DFT results

Calculations on TlP2 in P21/c with r2SCAN+rVV10 shifted to the HSE06 gap yield a calculated onset above band gap of 0.37 eV, an onset of direct absorption at 10 per μm of 1.80 eV, a direct absorption at 589 nm of 19 per μm and an efficiency of an ideal solar cell 0.5 μm thick by direct absorption of 12.3 %.
Calculations on Y12InGa6 in Im-3 with r²SCAN yield an electrons outside the atoms per formula unit of 1.10.
Calculations on monoclinic Ca4SbAsBr2 in P2/m, No. 10 with r2SCAN+rVV10 yield an electron density of states mass of 0.78 m_e, an effective density of conduction states at 300 K of 1.7e+19 per cm³, a distance to the next conduction band of 0.01 eV, a hole mass of 0.79 m_e, a hole density of states mass of 1.4 m_e and an effective density of valence states at 300 K of 3.9e+19 per cm³.
Calculations on monoclinic MgTi3Se6 in P21/m, No. 11 with HSE yield a calculated band gap of 0.5 eV.
With r²SCAN, we obtain for orthorhombic NbNiCu in Immm, No. 71 a formation energy of -0.1 eV per atom.
Calculations on monoclinic CuPd3O8 in C2/m, No. 12 with r2SCAN+rVV10 yield a mean Bader charge (Cu) of 1.45 e, a mean Bader charge (Pd) of 1.51 e and a mean Bader charge (O) of -0.75 e.
Calculations on triclinic C18H22CuN4O8S2 in P-1, No. 2 with r2SCAN+rVV10 yield an electron mass (at 21° from [110]) of 1.8 m_e and an electron mass (at 2° from [1−10]) of 2.7 m_e.
With r2SCAN+rVV10, we obtain for monoclinic Sr3S2I2 in C2/m, No. 12 an energy above hull of 64 meV/atom, a cohesive energy of 4.32 eV/atom, a density of 3.89 g/cm³ and a formation energy with spin-orbit coupling of -2.183 eV/atom.